Calculated properties

At the RPBE level, the (110) surface of IrCoAl2 (Fm-3m) (4.1 Å film) shows a density of states within about 0.2 eV of the Fermi level of 1.139 states/eV per atom.

At the DFT-r2SCAN level, the (1 0 0) surface of MoPtNi (Imm2, no. 44) (4.0 Å thick layer) shows a density of states within about 0.2 eV of the Fermi level of 1.106 states/eV per atom.

According to WC, the (0 1 0) surface of ordered Sn0.5Si0.5O2 (Cmmm, no. 65) (12.9 Å thick layer) has a surface energy of 1.25 J/m².

According to PET-OMat-S (machine-learned potential), NiPdSi (Amm2, no. 38) has a highest zone-centre vibration of the computed cell of 395.6 cm⁻¹.

According to DFT-PBEsol, Au2ZnSnTe4 (I-42m, no. 121) has a lattice constant a of 6.281 Å and a lattice constant c of 12.53 Å.

At the DFT-r2SCAN level, a neutral zinc antisite on the antimony site (site 2 of 3) in La2NiZnSb4 (P-4m2, no. 115) (cell size N_atoms = 32) (remark: doubtful) shows a density of states within about 0.4 eV of the Fermi level of 0.343 states/eV per atom.

According to PBE+D3(BJ), a two-dimensional structure of ordered In0.5Ga0.5Te (P6_3mc, no. 186) (number of layers: 2) (remark: doubtful) has an ionization potential of 4.87 eV.

According to DFT-PBE, Be6TeSe5 (Cm, no. 8) has a volume of 18.3 Å³ per atom.

At the PET-OMat-S (machine-learned potential) level, a neutral selenium vacancy defect (next to 1 Cd and 3 Hg) in Cd3Hg2Se2Te3 (Cm, no. 8) (30-site supercell, all Δμ = 0 relative to the elemental phases) shows a formation energy of 1.11 eV.

At the PET-OMat-S+D3(BJ) (machine-learned potential) level, a neutral cadmium vacancy defect (site 3 of 3) in ordered Cd0.75Zn0.25S (P3m1, no. 156) (-2.4% biaxial strain in the (0001) plane of the ordered structure, 32-atom supercell, referenced to the pure elements) shows a formation energy of 3.18 eV.

According to DFT-HSE06, a two-dimensional structure of Ge4H (F substituted for the outermost H atoms) has an electron affinity of 6.84 eV.

According to DFT-PBEsol, the (0 0 1) surface of alpha-cristobalite SiO2 (8.8 Å thick layer) has an ionization potential of 8.08 eV. Measurements on SiO2 (amorphous) find an ionisation energy of 9.4 eV.

At the PBE0@PBE level, the (11-20) surface of CdZrCSe (P3m1, no. 156) (6.0 Å thick layer) shows a calculated smallest direct gap of 2.656 eV.

At the DFT-r2SCAN level, Ti2PtNiSi2 (Pmn2_1, no. 31) shows a volume of 13.9 Å³ per atom.

According to DFT-PBE, ordered PbS0.5Se0.5 (R-3m, no. 166) has a volume of 28.5 Å³ per atom.

According to PBEsol+D3(BJ), the (11-20) surface of wurtzite ZnS (P63mc) (7.6 Å film) (remark: doubtful: it includes the strain energy of another functional's geometry) has a surface energy of 0.74 J/m².

According to PW91, the (1 0 0) surface of Ge5Si (Imm2, no. 44) (H-passivated thin film, t = 8.1 Å) has an electron affinity of 3.58 eV.

At the DFT-PBEsol level, Zn2SeTe (P2) shows an elastic Debye temperature of 260.3 K.

According to r2SCAN+D3(BJ), a two-dimensional structure of MoSeTe (Pmn2_1, no. 31) (number of layers: 2) has a mean distance to the nearest neighbour of 2.603 Å, a height between the outermost atoms of 10.93 Å and a mean spacing of the layers of 7.026 Å.

At the rSCAN level, the (11-20) surface of ordered MgS0.6Se0.4 (R3m, no. 160) (8.2 Å thick layer) (remark: doubtful: it includes the strain energy of another functional's geometry) shows a surface energy of 0.56 J/m².

According to PBE+D3(BJ), TiS2 (P-3m1, no. 164) has a lattice constant a of 3.357 Å and a lattice constant c of 5.511 Å. Measurements on it find a = 3.405, c = 5.69 Å (octahedral).

At the DFT-PBE level, a neutral hafnium vacancy defect (site 1 of 2) in GeHf3O8 (C2, no. 5) (cell size N_atoms = 24) (remark: doubtful) shows a net spin moment of the cell of 2 μB.

According to DFT-PBE, gallium at the silicon position in PbSiGe2 (R3m, no. 160) (1/7 substitution) has a density of states within about 0.4 eV of the Fermi level of 0.159 states/eV per atom.

At the DFT-PBE level, Zn2SnO4 (Pbam) shows a volume of 12.1 Å³ per atom.

According to PET-OMAD-S+D3(BJ) (machine-learned potential), ordered In0.5Ga0.5S (R3m, no. 160) (remark: without LO-TO splitting) has a highest zone-center phonon frequency of 331 cm⁻¹.

At the DFT-PBE level, silicon at the aluminum position in CuAlGe2P4 (I-4, no. 82) (1/4 substitution) shows a substitution energy of 1.34 eV.

According to DFT-PBE, a neutral Fe vacancy in marcasite-type FeSe2 (Pnnm) (24-atom cell, Se-rich) (remark: doubtful) has a formation energy of 0.72 eV.

According to DFT-PBE, the (11-20) surface of HfNbCN (P-6m2) (7.4 Å film) (remark: doubtful: it includes the strain energy of another functional's geometry) has a surface energy of 1.60 J/m².

According to DFT-r2SCAN, arsenic at the silicon position (site 4 of 9) in ordered Ge0.5Si4.5C2 (Cm, no. 8) (1/18 substitution) has a density of states within about 0.4 eV of the Fermi level of 0.129 states/eV per atom.

At the DFT-PBEsol level, the (10-10) surface of anti-CdI2-type Ti2O (7.7 Å thick layer) shows a mean distance to the nearest neighbour of 2.036 Å, a distance between the film's outermost nuclei of 6.387 Å and a shortest distance between two atoms of 1.977 Å.

According to rev-vdW-DF2, a two-dimensional structure of ordered Hf0.75Zr0.25S2 (P2/m, no. 10) (number of layers: 2) has an ionization potential of 6.56 eV.

At the optB88-vdW level, GeLu2TiO6 (R3) shows a formation energy of -3.16 eV per atom.